Formula & Space group & Case & Method & Remark & ΔH$_f$ (E$_F$ = E$_{VBM}$ + E$_g$/2) [eV] \\
\hline
double perovskite Sr$_2$DyNbO$_6$ & - & Dy-on-Sr antisite ($\mathrm{Dy_{Sr}}$), at the allowed chemical potentials that minimize its formation energy & r²SCAN with HSE06 band edges & further charges may be stable & -0.93 \\
quartz-type boron arsenate & P3$_1$21, no. 152 & H interstitial defect ($\mathrm{H_{i}}$), at the allowed chemical potentials that minimize its formation energy & r²SCAN with HSE06 band edges & - & 1.27 \\
strontium orthogermanate & Fddd, no. 70 & missing O atom ($\mathrm{V_{O}}$), at the allowed chemical potentials that minimize its formation energy & r²SCAN with HSE06 band edges & further charges may be stable & 0.82 \\
Hg$_3$CdS$_4$ & Pmn2$_1$, no. 31 & vanadium dopant on a Cd site, at the allowed chemical potentials that minimize its formation energy & r²SCAN+rVV10 with HSE06 band edges & further charges may be stable & 0.22 \\
Sc$_3$In$_3$ZrSe$_8$ & R$\bar{3}$m, no. 166 & missing Zr atom ($\mathrm{V_{Zr}}$), at the allowed chemical potentials that minimize its formation energy & r²SCAN+rVV10 with HSE06 band edges & further charges may be stable & 1.62 \\
PdGeO$_4$ & C2/m, no. 12 & Pd-on-Ge antisite ($\mathrm{Pd_{Ge}}$), μ$_i$ fixed by the host's decomposition phases & r²SCAN+rVV10 with HSE06 band edges & Its formation energy is below zero at every Fermi level, so either the crystal takes up this defect in bulk, or a competing phase that would limit it isn't listed & -0.40 \\
Ag$_2$In$_2$TeSe$_3$ & C2, no. 5 & Se-on-Te antisite ($\mathrm{Se_{Te}}$), at the allowed chemical potentials that minimize its formation energy & r²SCAN+rVV10 with HSE06 band edges & - & -0.01 \\
Ta3N5 & Cmcm & Ta vacancy, site 4c at 0 0.2 0.25, in equilibrium with the phases into which the crystal would decompose & r²SCAN with HSE06 band edges & - & 6.04 \\